{"compound": "reaction TiF4* → TiF3* + F* on Al-terminated γ-TiAl(110) precovered with 8.8 CH3 per nm²", "system": "slab area 1.37 × 10⁻¹⁴ cm² per cell", "method": "rev-vdW-DF2", "remark": "this method missed its lab check on clean surfaces' barriers; the layer has a lower arrangement that the search missed; the barrier may be too high, as the path starts above the reactants' lowest state; the surface itself rearranges; the layer rearranges into a higher form than its reference, and a lower one may exist; the search may have missed a lower arrangement of the layer; may include a further rebuilding of the surface; the layer is metastable", "energy of the transition state less that on the clean surface, both relative to the gas [eV]": 1.03}